Y5Ag2Te (I4/mcm, No. 140) / DFT-r2SCAN / computed band gap: 0.0 eV